Calculated properties

Within MS1, Ta5Hf2 (I4/mmm) (on the lattice of Ta5Nb2) is found to have a density of states within about 0.2 eV of the Fermi energy of 1.374 states/eV per atom.